MoSi2 [I4/mmm], free-standing 1.28 nm diameter [001] nanowire, 75 atoms per repeat, as Mo25Si50, 300 K, current along the wire by DFT (r2SCAN) (remark: not checked against measurements; magnetic here, unlike the bulk, perhaps spuriously; functionals differ widely on its moments; its moments gain little, and may vanish with more k-points; the k-mesh may miscount a channel) => ballistic conductance (Fermi level shifted by -0.2 eV) 8.37 G₀, ballistic conductance (Fermi level shifted by -0.1 eV) 6.35 G₀, ballistic conductance (Fermi level shifted by +0.1 eV) 6.76 G₀, ballistic conductance (Fermi level shifted by +0.2 eV) 6.77 G₀
monoclinic (P21/c) HfO2 with Sc on 6.25% of the cation sites and compensating vacancies on 1.56% of the O sites, stress-free, one quasi-random Hf30Sc2O63 cell by r2SCAN+rVV10 (remark: not checked against measurements) => energy relative to the polar Pca21 phase -45.5 meV per formula unit
vacancy-compensated Yb-doped ZrO2 (monoclinic, P21/c) with 6.25% Yb on cation sites and 1.56% vacancies on O sites, σ = 0, single SQS configuration, Zr30Yb2O63 by r2SCAN+rVV10 (remark: not checked against measurements) => mean optical permittivity 4.81
amorphous RuO2 film on Ru(0001) bearing 3.8 OH/nm² (model of the native oxide on Ru), reaction MoCl5 → MoCl4* + Cl*, 1.57 nm² periodic slab, gas held at 10 Pa by transition-state theory on r2SCAN+rVV10 (remark: this method missed its lab check on sticking probabilities; a lower path may exist; one patch of a glass that a learned potential made; other bonds change too) => log10 of the reverse rate constant in s⁻¹ (250 °C) 7.6
TiSi (titanium monosilicide) [Pnma], N_i diffusion by DFT (r2SCAN) (remark: not checked against measurements) => migration barrier for diffusion along [010] (without zero-point energy) 0.95 eV, migration barrier for diffusion along [010] (with zero-point energy) 0.96 eV
C2H2 adsorbed on Si(100)-(2×1), with one Cl on each dimer atom, coverage 0.85 per nm², reacted: C2H2Cl (with Cl from the surface, on Si) by rev-vdW-DF2//r2SCAN+rVV10 (remark: not checked against measurements; other products may be lower) => reactive adsorption energy from the gas (negative if exothermic) -0.87 eV
amorphous In-Ga-Zn oxide (In:Ga:Zn = 2:1:1), O atom (bonded to 1 In, 1 Ga and 1 Zn; 2.74 Å from the defect) at an O vacancy holding one H (charge +1; as H on metal; the missing O was bonded to 1 In and 2 Ga; nearest metals In at 1.9 Å, Ga at 2.4 Å, Ga at 2.7 Å, Zn at 3.2 Å and Zn at 3.3 Å) by LAK on r2SCAN geometries (remark: such values missed their lab check; a learned potential made the glass) => quadrupole coupling C_Q of ¹⁷O 5.09 MHz
free-standing Hf0.5Zr0.5O2 slab (parent phase: monoclinic P21/c, orientation: (010), cation layers: 6), Hf/Zr in alternate layers, double-sided adsorption, 1 H2O per side, cell area 27 Å² by HSE06 on r2SCAN+rVV10 geometries (remark: not checked against measurements) => energy relative to the bulk monoclinic (P21/c) phase and free H2O at 0 K 176.3 meV per cation
amorphous Si3N4 with 4.3 NH2 and 4.3 NH per nm², reaction C2F3O2* + H* → CF3COOH at a full inhibitor layer of CF3COOH (bound by CF3COOH + NH2* → C2O2F3* + NH3; 3.4 per nm²), 1.16 nm² cell by transition-state theory on optB88-vdW//r2SCAN+rVV10 (remark: r2SCAN+rVV10 missed its lab check on layers' densities and losses; its edge-sharing tetrahedra may be unusually reactive; no saddle was found; one patch of a glass that a learned potential made; the loss may only thin the layer; the slab has a lower form; with estimated vibrations) => log10 of the net rate per site in s⁻¹, ignoring competing reactions (150 °C) -25.3, log10 of the net rate per site in s⁻¹, ignoring competing reactions (250 °C) -17.1, log10 of the net rate per site in s⁻¹, ignoring competing reactions (350 °C) -11.5, log10 of the net rate per site in s⁻¹, ignoring competing reactions (450 °C) -7.5
gas-phase reaction WPhF5 → WF5 + Ph by a collision-limit estimate on ωB97M-V//PBE0-D3(BJ) (remark: not checked against measurements) => log10 of an upper bound on the high-pressure rate constant in s⁻¹ (200 °C) -5.4, log10 of an upper bound on the high-pressure rate constant in s⁻¹ (300 °C) -1.0, log10 of an upper bound on the high-pressure rate constant in s⁻¹ (400 °C) 2.1
Ru (0001), bare, reaction Ru(dmpd)2 → C14H21Ru* + H* (by C-H scission; Ru(dmpd)2 = bis(2,4-dimethylpentadienyl)ruthenium) at a full inhibitor layer of bis(dimethylamino)dimethylsilane (bound by SiMe2(NMe2)2 → SiC6H17N2* + ½ H2; 1.9 per nm²), 1.57 nm² periodic slab, gas held at 10 Pa by transition-state theory on rev-vdW-DF2//r2SCAN+rVV10 (remark: not checked against measurements; the inhibitors move aside, over an unknown barrier; with estimated vibrations) => Arrhenius activation energy of the reaction from the adsorbed state (250 °C) 1.86 eV, log10 of the rate constant of the reaction from the adsorbed state in s⁻¹ (250 °C) -5.6, log10 of the reaction probability per collision (250 °C) -19.3
corundum (alumina), Al-site Ce (Ce_Al), charge state +1, free-carrier scattering neglected, defect concentration 1 × 10²⁰ cm⁻³, directionally averaged by HSE06 (partly with r2SCAN force constants) + T-matrix and Boltzmann transport (remark: the same calculation in r2SCAN missed its lab check on dopants that give free carriers; the defect's scattering is probably a little low; may not be converged in the phonon mesh) => lattice thermal conductivity at 300 K (with only the defect's force-constant change) 28.8 W/(m K)
rutile tin dioxide [P42/mnm], Sn-site Zn adjacent to Sn-site Ta (Zn_Sn–Ta_Sn), charge -1, atom: Zn with 6 O at 2.04 to 2.30 Å, part of the defect by PBEsol ΔSCF on r2SCAN geometries (remark: such values missed their lab check, which had only other elements) => core-level Zn 2p binding-energy shift (relative to Zn on Sn's site at charge -2) 0.84 eV
monoclinic gallium oxide, O-site N adjacent to O-site C (N_O–C_O), charge +3, at a 3-fold site of O, C1 symmetry, local vibrational mode: the highest of 2, shared by the defect's C and N by DFT (r2SCAN) (remark: its lab check passed, but had no case like this; the structure may be metastable in r2SCAN) => harmonic wavenumber 1493 cm-1, harmonic wavenumber (¹⁵N in place of ¹⁴N at the defect's N) 1472 cm-1, harmonic wavenumber (¹³C in place of ¹²C at the defect's C) 1461 cm-1
MeCHO adsorbed on amorphous Si2N2O with 1.7 NH2, 3.4 OH and 3.4 NH per nm², associative (non-dissociative) adsorption at 0.85 nm⁻² by ωB97M-V//r2SCAN+rVV10 (remark: not checked against measurements; one small patch, and a learned potential made the glass; the surface is metastable, as it has a lower form; at best metastable, as a reacted form is lower in r2SCAN+rVV10) => adsorption energy (negative if bound) -1.22 eV
single Mo adatom on Co(0001) with Bi in a quarter of its top layer by RPBE (remark: the same calculation in r2SCAN+rVV10 missed its lab check on metal adatoms; the added element's arrangement is assumed; one such structure, met by chance) => adsorption energy from the free atom, once it has entered or rearranged the surface -5.156 eV